Task: estimate the HSE06 result for a vacancy of Sn next to interstitial H in rutile SnO2 (P42/mnm) (in its lowest form at each charge) (remark: not checked against measurements).
Answer: (-2/-3) defect level above the top of the valence band 2.14 eV, pressure coefficient of ε(-2/-3) − EV 7 meV/GPa and linear pressure coefficient of E_CBM − ε(-2/-3) 48 meV/GPa

Task: estimate the r2SCAN result for an added Al atom (bonded to 3 O at 1.74 to 1.90 Å, 1 N at 2.25 Å and 1 Ti at 3.22 Å; 0.7 Å outside the electrode's outer plane) at Al on N's site (0.7 Å outside the electrode's outer plane) in a stack of a-HfO₂ between two TiN(001) contacts (5.2 extra O/nm²) (remark: one small model of the interface; the stack has a lower, rebuilt form; includes a wider rearrangement of the stack; atoms move off their sites).
Answer: Al Bader charge (ground state) 1.99 e